Cs2Fe2HfO3(PO4)2 (space group R32, no. 155) by r²SCAN+U -> V/N 16.5 A^3/atom
HfWN3 (space group C2/m, no. 12), spin polarisation off by r2SCAN -> V/N 12.6 A^3/atom
CoPdSn (space group P4/nmm, no. 129), double counting: fixed, bands: pbesol, kelvin: 600 by PBEsol+DMFT at 600 K with a fixed double counting, paramagnetic -> DMFT bandgap Eg in the PM phase 0.0 eV, DFT+DMFT mass enhancement factor 2.64, DMFT electronic specific heat coefficient per formula unit 29.3 mJ/(mol K²), largest long-lived local moment of the paramagnet along a single axis from dynamical mean-field theory 0.99 μB, maximum DMFT instantaneous local moment √⟨m_z²⟩ 1.62 μB
TiWF6 (space group P-1, no. 2) by r2SCAN -> V/N 13.8 A^3/atom
Fr5Sr3PtBi3 (space group Pmn21, no. 31), (031) face by r²SCAN+rVV10 (remark: perhaps lowered by a distortion) -> surface formation energy 0.36 J/m2
CaMn3Ge (space group I4/mmm) by r2SCAN -> ρ 4.85 g cm⁻³, decomposition energy ΔEd (compound minus competing phases) 60 meV per atom, atomization energy per atom 3.44 eV per atom, Fermi-level density of states 0.48 per eV per atom
YCoMnF7 (space group P63mc, no. 186) by r²SCAN+U -> ρ 3.53 g cm⁻³, decomposition energy ΔEd (compound minus competing phases) 188 meV per atom
YMo16O44 (space group P1, no. 1) by r²SCAN+U -> bulk elastic modulus 35 GPa
CoGa3 (space group P42/mnm) by r2SCAN -> shear elastic modulus 71 GPa, elastic modulus 176 GPa
RbKBa5MgFe4W2O19 (space group P63mc, no. 186) by r2SCAN -> shear elastic modulus 46 GPa, elastic modulus 121 GPa
VRuAs (space group P-62m, no. 189) by PBEsol -> V/N 14.1 A^3/atom
Mo3Mn (space group P4/mmm) by r2SCAN -> magnetization M 0.43 μB/atom
Fe4CoB2P (space group I4/mcm, no. 140) by r2SCAN -> theoretical bandgap 0.00 eV
NaCu3O4 (space group Pm-3n, no. 223) by r²SCAN+U -> largest local moment 0.47 μB, volume magnetization μ0M 0.07 T, abs(P(EF)) 47 %, energy change from FM to the most stable non-FM ordering -18.9 meV per magnetic atom
Th3Ni3Bi4 (space group I-43d, no. 220) by HSEsol -> theoretical direct band gap 1.22 eV, theoretical band gap including spin-orbit coupling 0.79 eV, ρ 12.57 g cm⁻³
Zn3In4Te9 (space group C2, no. 5) by r²SCAN+rVV10 -> ρ 5.70 g cm⁻³, decomposition energy ΔEd (compound minus competing phases) 9 meV per atom, atomization energy per atom 2.86 eV per atom